Calculated properties

TPSSh gives CdHg4Zn3S8 [P3m1] a calculated widest gap in the density of states around EF of 0.903 eV and a calculated ε(lowest unoccupied) − ε(highest occupied) of 0.903 eV.

DFT (PBEsol) predicts that Pd substituting for Mo in α-MoB2 [P6/mmm] (12.5% Pd) has a N(E) within ~0.4 eV of EF of 0.426 states/eV per atom.

DFT (r2SCAN) predicts that the point defect Ti_Y (17-fold site) in tetragonal YSi3 [I4/mmm, #139] (1/8 substitution) has a lattice constant a of 7.178 Å, a lattice parameter c of 10.70 Å, an average distance from the dopant site to its 17 nearest neighbors of 3.183 Å and a volumetric strain based on volume per atom of -2.366 %.

rev-vdW-DF2 gives monoclinic Pd3Ag2Sn [P2/m, #10] a N(E) within ~0.4 eV of EF of 0.332 states/eV per atom.